Calculated properties

rhombohedral LaAlO3 in R-3c, vacancy of O next to interstitial H, charge +1, C2 symmetry, local vibrational mode: the 2nd highest of 3 by PBEsol at r2SCAN's lattice (remark: the H fills the vacancy) → harmonic frequency calculated in the 80-atom host supercell with one k-point 979 cm^-1
HfO2(-111) (monoclinic, hydroxylated, terminal OH 2.3/nm², bridging OH 2.3/nm²), band of the bend of OH bonded to two Hf (the 2nd highest in wavenumber of 5 such; one mode per cell) at the reacting site after the step O-HfCl3* + H2O → O-HfCl2(OH)* + HCl (earlier: HfCl4 binds at O-H and loses Cl as HCl), cell area 1.3 nm² by rev-vdW-DF2 (remark: not checked against measurements; the product may have lower forms) → integrated IR absorption intensity per cell, polarised along the surface normal 61 km/mol